We ran rev-vdW-DF2 on the decomposition of surface-bound HCOOH to surface-bound COOH and H on Mo(110) with 4.5 coadsorbed N(CH3)2 per nm² (A = 1.12 nm²) (remark: this method missed its lab check on clean surfaces' barriers; the layer rearranges into a higher form than its reference, and a lower one may exist) and found that its Ea from the adsorbed reactant is 0.25 eV, its ETS − E(separately adsorbed products) is 0.95 eV and its change in transition-state energy from the clean surface, with both energies relative to the gas is 0.55 eV.

We ran optB88-vdW//rev-vdW-DF2 on CH3OH* → CH3O* + H* on Rh(111) at a MeCp precoverage of 1.9 nm⁻² (A = 1.57 nm²) (remark: the same calculation in rev-vdW-DF2 missed its lab check on clean surfaces' barriers) and found that its Ea from the adsorbed reactant is 0.65 eV and its ETS − E(separately adsorbed products) is 0.76 eV.

When the reaction Ru(dmbd)(CO)3* → Ru(CH3C(CH2)C(CH2)CH2)(CO)3* + H* on Ru(10-15) precovered with 5.9 O per nm² (1.69 nm² cell, dmbd: 2,3-dimethylbutadiene) is calculated with optB88-vdW//rev-vdW-DF2 (remark: the same calculation in rev-vdW-DF2 missed its lab check on clean surfaces' barriers; the barrier may be too high, as the path starts above the reactants' lowest state; the layer rearranges into a higher form than its reference, and a lower one may exist; the search may have missed a lower arrangement of the layer), the Ea from the adsorbed reactant is 1.29 eV and the saddle-point energy with respect to the gaseous reactant is -1.84 eV.

We ran RPBE//rev-vdW-DF2 on the reaction Ir(C2H4)2(Cp)* → Ir(C2H4)(Cp)* + C2H4* on Ir(211) precovered with 7.7 O per nm² (A = 1.82 nm²) and found that its Ea from the adsorbed reactant is 0.80 eV and its saddle-point energy with respect to the gaseous reactant is 0.57 eV.

We ran optB88-vdW//rev-vdW-DF2 on the Si3H8* → SiH3SiH2SiH2* + H* step on Si-terminated CoSi2(111) at a 1,4-diisopropyl-1,4-diazabutadiene (iPr-dad) precoverage of 0.7 nm⁻² (1.49 nm² cell, iPr-dad: 1,4-diisopropyl-1,4-diazabutadiene) (remark: the same calculation in rev-vdW-DF2 missed its lab check on clean surfaces' barriers) and found that its Ea from the adsorbed reactant is 0.62 eV and its saddle-point energy with respect to the gaseous reactant is -0.21 eV.